MgNbO3 in P-1 / r2SCAN meta-GGA / volumetric mass density 4.95 g/cm³ / cohesion energy 6.19 eV per atom
FeGaAl11 in Cm / DFT (PBE) / volumetric mass density 3.37 g/cm³ / decomposition energy ΔEd (compound minus competing phases) 21 meV per atom / cohesion energy 3.57 eV per atom / D(EF) 0.32 per eV per atom
BaLaCo2O5 in P4/mmm / r2SCAN meta-GGA / volumetric mass density 6.59 g/cm³ / cohesion energy 5.60 eV per atom
MnWI5 in C2221 / r2SCAN+U+rVV10 / volumetric mass density 5.54 g/cm³ / decomposition energy ΔEd (compound minus competing phases) -4 meV per atom
LiFeIn2O5 in P3m1 / r2SCAN+U / volumetric mass density 5.98 g/cm³ / decomposition energy ΔEd (compound minus competing phases) 68 meV per atom
SiAs2O5 in P-421m / DFT (PBE) / volumetric mass density 2.38 g/cm³ / decomposition energy ΔEd (compound minus competing phases) 63 meV per atom / cohesion energy 5.00 eV per atom
Sr3VHO4 in Pmmm / r2SCAN meta-GGA / volumetric mass density 5.00 g/cm³ / decomposition energy ΔEd (compound minus competing phases) 6 meV per atom / cohesion energy 5.24 eV per atom
Eu7O5(OH)4 in R-3m / DFT (PBE) / volumetric mass density 6.98 g/cm³ / cohesion energy 4.80 eV per atom / D(EF) 0.42 per eV per atom
Y3Sn in I-4 / r2SCAN meta-GGA / volumetric mass density 5.19 g/cm³ / decomposition energy ΔEd (compound minus competing phases) 57 meV per atom / cohesion energy 4.43 eV per atom / D(EF) 0.58 per eV per atom
SbBr3 in Pnma / r2SCAN+D4 / volumetric mass density 4.35 g/cm³ / decomposition energy ΔEd (compound minus competing phases) -257 meV per atom; vs expt.: SbBr3 (phase not stated): density = 4.35 g/cm³ (298 K)
PbTeBr6 in R-3 / r2SCAN meta-GGA / volumetric mass density 4.89 g/cm³ / decomposition energy ΔEd (compound minus competing phases) 50 meV per atom / cohesion energy 2.25 eV per atom
gamma-CsPbI3 in Pnma / DFT (PBE) / volumetric mass density 4.76 g/cm³ / decomposition energy ΔEd (compound minus competing phases) 10 meV per atom / cohesion energy 2.56 eV per atom
LiV4S8 in P-3m1 / DFT (PBEsol) / volumetric mass density 3.59 g/cm³ / D(EF) 0.65 per eV per atom
Y2FeCo3 in P63/mmc / DFT (PBE) / volumetric mass density 7.22 g/cm³ / decomposition energy ΔEd (compound minus competing phases) 25 meV per atom / cohesion energy 4.88 eV per atom / D(EF) 1.32 per eV per atom
LiLa2FeO6 in P21/c / DFT (PBE) / volumetric mass density 6.24 g/cm³ / decomposition energy ΔEd (compound minus competing phases) -66 meV per atom / cohesion energy 5.89 eV per atom
Mn6IrGe in Fm-3m / r2SCAN meta-GGA / volumetric mass density 8.71 g/cm³ / decomposition energy ΔEd (compound minus competing phases) 46 meV per atom / cohesion energy 4.01 eV per atom / D(EF) 0.79 per eV per atom